The (110) surface of Y5Bi4Se (I4/m) (ending in YBi over Bi) was studied in r²SCAN+rVV10, where its surface energy σ equals 0.99 J m-2.
Within DFT-HSE06, the (001) facet of C24H24Cl6Cu2N4O8 (P-1, #2) (Cl (out of CCl) termination above Cl, C, 2 H, Cl (out of CCl), H, C (out of CH), OH, C, CuO2H2 (out of CuO2H3) and O, from the bulk band edges) is found to have an ionization potential of 7.57 eV.
Within DFT-r2SCAN, the (010) facet of BaAl4S7 (Pmn21, #31) (Ba (out of BaS3) termination above 3 S (out of BaS3) and 2 Al) is found to have a calculated band gap energy at the crystal face of 3.19 eV.
Within DFT-HSE06, the point defect Sb_Ge in spinel Ge3N4 (site 16d at 0.5 0.5 0.5) is found to have an E(1+/0) - E_VBM of 3.41 eV and an E_CBM - E(1+/0) of 0.03 eV.
Within DFT-HSE06, the (010) facet of V2Te9 (C2/c, #15) (3 Te termination above 2 Te, from the bulk band edges) is found to have an ionization potential of 5.03 eV.
The neutral point defect V_Sr in Sr9Cu2Zn4O14 (C2/m, #12) (site 4i at 0.19 0 0.07, Sr-rich) was studied in DFT-r2SCAN, where its energy of formation with atoms fixed at their unrelaxed positions equals 8.10 eV.
The (0001) surface of V5Si3 (P63/mcm) (ending in half a plane of V over V3Si3) was studied in DFT-r2SCAN, where its scalar surface stress ½ Tr f (positive if tensile) equals 2.6 N/m.
Within DFT-r2SCAN, the (100) facet of defect chalcopyrite ZnAl2Se4 (half a plane of Se termination above ZnAl2) is found to have a calculated band gap energy at the crystal face of 1.87 eV.